Computed values

tetragonal tungsten palladium telluride WPd5Te (space group P4/mmm, tetragonal) by DFT-HSE06 → calculated band gap 0.00 eV
triclinic C10H6Br2AgI4N2 (space group P-1, triclinic) by r2SCAN+D3(BJ) → volume 18.3 Å³/atom
orthorhombic iron cobalt boride FeCoB2 (space group Amm2, orthorhombic), biaxially strained by +3% in the (100) plane, cell otherwise fixed by optB86b-vdW → net moment 0.22 μB/atom
trigonal rubidium potassium niobium oxide Rb2KNb3O9 (space group P3m1, trigonal), P = 3 GPa by DFT-HSE06 → change in volume -2.714 %
orthorhombic intermetallic TaCoAg (space group Cmcm, orthorhombic), -1.6% [010] uniaxial strain by DFT-r2SCAN → lattice constant a 2.943 Å, lattice constant b 15.72 Å, lattice constant c 3.938 Å, density 12.68 g/cm³, mean distance to the nearest neighbour 2.513 Å, shortest distance from Ag to its first shell of neighbours 2.533 Å
hexagonal titanium niobium aluminum carbide TiNbAlC (space group P63mc, hexagonal) by WC (remark: doubtful: it includes the strain energy of another functional's geometry) → energy relative to the P-3m1 order with 0% unlike pairs -20.46 meV/atom
Cd2Zn4S2TeSe3 (space group Cm), -1% uniaxial strain along [001] by DFT-r2SCAN → volume 24.4 Å³/atom
rhombohedral potassium scandium niobium oxide KSc2NbO6 (space group R3, rhombohedral) by TASK → calculated band gap 4.44 eV
cubic intermetallic TaRuCoGa (space group F-43m, cubic), (111) biaxial strain, ε = -2% by DFT-PBEsol → density of states within about 0.2 eV of the Fermi level 0.557 states/eV per atom, mean Fermi velocity 2.669 10⁵ m/s, spin polarisation near the Fermi level 45.94 %, largest spin moment on one atom 0.749 μB, magnetocrystalline anisotropy (positive for an easy axis) -0.018 meV/atom, magnetocrystalline anisotropy per volume (positive for an easy axis) -0.218 MJ/m³
monoclinic tungsten ruthenium oxide WRu3O8 (space group C2/m, monoclinic), P = 5 GPa by MACE-MPA-0 (machine-learned potential) (remark: doubtful: it relaxed to a cell whose proportions differ from the given one's by over 8%) → volume 11.0 Å³/atom
tetragonal Pb (space group I4/mmm, tetragonal) by DFT-PBEsol → density 11.47 g/cm³, mean distance to the nearest neighbour 3.474 Å, lattice constant a 3.517 Å, lattice constant c 4.853 Å, mean distance from the Pb site to its 12 nearest neighbours 3.488 Å; vs experiment: Pb (Fm-3m): density 11.34 g/cm³ (cast)
tetragonal intermetallic VCrPt6 (space group P4/mmm, tetragonal), (001) biaxial strain, ε = -0.75% by DFT-PBEsol → density of states within about 0.2 eV of the Fermi level 0.938 states/eV per atom, spin polarisation near the Fermi level 55.08 %, largest spin moment on one atom 2.970 μB, energy relative to the unstrained cell 1.996 meV/atom, mean in-plane stress, positive in tension -3.051 GPa